DFT results

Formula; Case; Theory; Computed gap of the thin slab with its surface states (before the step) [eV]; Highest occupied level of the slab (before the step, relative to vacuum) [eV]; Lowest unoccupied level of the slab (before the step, relative to vacuum) [eV]; Computed gap of the thin slab with its surface states (at the transition state) [eV]; Computed gap of the thin slab with its surface states (with the products adsorbed) [eV]
hydroxylated (101) face of α-cristobalite (SiO₂) bearing 4.9 Q³ silanols per nm²; "etch step (*O)3SiF + HF(g) → (*O)2SiF2 + *OH (HF breaking the Si-O back bond; biaxially strained by -4%), 1.50 nm² supercell"; HSE06-D3(BJ)//r²SCAN+rVV10; 7.90; -9.23; -1.33; 7.68; 7.99